Computed values

Crystal, Symmetry, System, Functional, Remark, Result
hexagonal SnZnS₂, #186, on the lattice of SnZnSe2, r²SCAN+rVV10, -, average distance from each atom to its closest neighbor 2.507 Å; avg. NN distance at the S site (3 neighbors) 2.509 Å
tetragonal YPt₂Ge₂, #129, on the lattice of UPt2Ge2, DFT (PBEsol), -, average distance from each atom to its closest neighbor 2.600 Å; avg. NN distance at the Y site (16 neighbors) 3.258 Å
Ti4Ru3, R-3, on the lattice of Ti4Co3, DFT (PBEsol), -, average distance from each atom to its closest neighbor 2.545 Å; avg. NN distance at the Ru site (14 neighbors) 2.736 Å
ZnHg4Se2Te3, C2/m, on the lattice of CdHg4Se2Te3, DFT (PBEsol), -, average distance from each atom to its closest neighbor 2.835 Å; avg. NN distance at the Zn site (6 neighbors) 2.801 Å
orthorhombic TiNbW₂Al₁₂, #47, "+1.5% uniaxial strain along [100], other dimensions held", DFT (r2SCAN), -, average distance from each atom to its closest neighbor 2.706 Å; minimum distance from Al to its nearest neighbors 2.692 Å; longest Al–X distance (X = first-shell neighbor) 2.871 Å
orthorhombic ordered PbS₀.₂₅Se₀.₅Te₀.₂₅, #22, "+3% biaxial strain in the (110) plane, other dimensions held", DFT (r2SCAN), -, average distance from each atom to its closest neighbor 3.108 Å; minimum distance from S to its nearest neighbors 3.079 Å; longest S–X distance (X = first-shell neighbor) 3.170 Å
orthorhombic InAl₂Sb₃, #44, +1.5% shear strain between [010] and [100], DFT (r2SCAN), -, average distance from each atom to its closest neighbor 2.697 Å; minimum distance from Sb to its nearest neighbors 2.672 Å; longest Sb–X distance (X = first-shell neighbor) 2.837 Å
CaTiIrAl, P4/nmm, "-1.5% biaxial strain in the (110) plane, other dimensions held", DFT (r2SCAN), -, average distance from each atom to its closest neighbor 2.729 Å; minimum distance from Ti to its nearest neighbors 2.703 Å; longest Ti–X distance (X = first-shell neighbor) 2.837 Å
In4GaP3As2, Imm2, "+2% biaxial strain in the (001) plane, other dimensions held", hybrid DFT (HSE06), -, average distance from each atom to its closest neighbor 2.540 Å; minimum distance from Ga to its nearest neighbors 2.416 Å; longest Ga–X distance (X = first-shell neighbor) 2.498 Å
trigonal Te, #152, +5.4% shear strain between [11-20] and [1-100], hybrid DFT (HSE06), doubtful: the cell may not be fully relaxed, average distance from each atom to its closest neighbor 2.790 Å; minimum distance from Te to its nearest neighbors 2.787 Å; longest Te–X distance (X = first-shell neighbor) 2.802 Å
tetragonal ZrNb₂Mn, #123, "+4.5% uniaxial strain along [110], other dimensions held", DFT (r2SCAN), -, average distance from each atom to its closest neighbor 2.748 Å; minimum distance from Nb to its nearest neighbors 2.641 Å; longest Nb–X distance (X = first-shell neighbor) 3.155 Å
Na6CdSn2, C2/m, "-3% biaxial strain in the (100) plane, other dimensions held", DFT (r2SCAN), -, average distance from each atom to its closest neighbor 2.996 Å; minimum distance from Na to its nearest neighbors 3.097 Å; longest Na–X distance (X = first-shell neighbor) 3.807 Å
cubic Cu₃Al, #221, on the lattice of Ni3Al, DFT (PBEsol), -, average distance from each atom to its closest neighbor 2.489 Å; avg. NN distance at the Cu site (12 neighbors) 2.489 Å
hexagonal ZrRuSi, #189, +1.2% shear strain between [1-100] and [0001], DFT (r2SCAN), -, average distance from each atom to its closest neighbor 2.572 Å; minimum distance from Zr to its nearest neighbors 2.716 Å; longest Zr–X distance (X = first-shell neighbor) 3.059 Å
HP3-SiS₂, -, +1.2% shear strain between [110] and [001], hybrid DFT (HSE06), -, average distance from each atom to its closest neighbor 2.135 Å; minimum distance from S to its nearest neighbors 2.134 Å; longest S–X distance (X = first-shell neighbor) 2.138 Å
rhombohedral CaCdC₂O₆, #148, on the lattice of CaMgC2O6, DFT (r2SCAN), -, average distance from each atom to its closest neighbor 1.466 Å; avg. NN distance at the Cd site (6 neighbors) 2.216 Å
rhombohedral ordered Mg₀.₂₅Hg₀.₂₅Cd₀.₅Te, #160, on the lattice of MgHgZn2Te4, hybrid DFT (HSE06), -, average distance from each atom to its closest neighbor 2.735 Å; avg. NN distance at the Cd site (4 neighbors) 2.752 Å
cubic KMnCl₃, #221, "-3% biaxial strain in the (111) plane, other dimensions held", hybrid DFT (HSE06), -, average distance from each atom to its closest neighbor 2.667 Å; minimum distance from Cl to its nearest neighbors 2.470 Å; longest Cl–X distance (X = first-shell neighbor) 2.470 Å
InTiPt6, P4/mmm, on the lattice of CaTiPt6, DFT (r2SCAN), -, average distance from each atom to its closest neighbor 2.771 Å; avg. NN distance at the In site (12 neighbors) 2.873 Å
trigonal ordered Mg₂Zn₀.₅Hg₀.₅As₂, #156, "-4.5% uniaxial strain along [0001], other dimensions held", hybrid DFT (HSE06), -, average distance from each atom to its closest neighbor 2.650 Å; minimum distance from Mg to its nearest neighbors 2.566 Å; longest Mg–X distance (X = first-shell neighbor) 2.974 Å
monoclinic Y₃Sc₃Ta₂O₁₄, #5, on the lattice of Y3Lu3Ta2O14, DFT (r2SCAN), -, average distance from each atom to its closest neighbor 2.054 Å; mean first-shell distance at the Sc site 2.266 Å
tetragonal Mo₂P, #140, on the lattice of Mo2B, DFT (r2SCAN), -, average distance from each atom to its closest neighbor 2.388 Å; avg. NN distance at the P site (10 neighbors) 2.390 Å
tetragonal LaNiBi₂, #129, on the lattice of LaNiSb2, DFT (r2SCAN), -, average distance from each atom to its closest neighbor 2.890 Å; mean first-shell distance at the Bi site 3.062 Å
tetragonal TiGeO₄, #141, -, DFT (PBEsol), doubtful, average distance from each atom to its closest neighbor 1.783 Å